Q: What does RPBE on rescaled r2SCAN geometries give for (001) cleavage through a layer of substitutional Pd on Mo sites in MoSi2 (space group I4/mmm, tetragonal) (C11b structure, 2.44 Pd per nm² or 1 per 4 primitive cells of the plane, charge-neutral cell, cleaved between atomic planes 1.33 Å apart, Si-terminated on both sides) (remark: not checked against measurements)?
A: The change in unrelaxed cleavage energy per Pd atom with respect to the pristine crystal is -1.73 eV, the critical stress σ_c for rigid cleavage, estimated at the r²SCAN peak-stress opening is 28.5 GPa and the estimated change in peak cohesive stress (σ_max − σ_max,pure)/σ_max,pure at the r2SCAN peak-traction opening is -11.4 %.